Simulation summary

According to r2SCAN+rVV10, SnAcKSe₃ (space group P2₁/m, No. 11) has a formation energy from the elements of -1.5 eV/atom.
According to r2SCAN, PtCe (space group Cmcm, No. 63) has a formation energy from the elements of -1.2 eV/atom. In experiments on it, the formation enthalpy is -207.6 kJ/mol (298 K, high temperature calorimetry).
According to r2SCAN, Ir₃Y₇ (space group P6₃mc, No. 186) has a formation energy from the elements of -0.7 eV/atom.
At the r2SCAN+U+rVV10 level, NiCsSbCl₆ (space group P312, No. 149) shows a formation energy from the elements of -1.3 eV/atom.
According to r2SCAN+rVV10, HfAu₃Te₄ (space group P-43m, No. 215) has a formation energy from the elements of -0.3 eV/atom.
According to r2SCAN, bismuth orthotantalate (space group Cm, No. 8) has a formation energy from the elements of -2.3 eV/atom.
At the r2SCAN level, AgSr (space group Pnma, No. 62) shows a formation energy from the elements of -0.3 eV/atom.
At the r2SCAN level, ordered Rb₀.₅K₀.₅GaH₄ (space group R-3, No. 148) shows a formation energy from the elements of -0.2 eV/atom.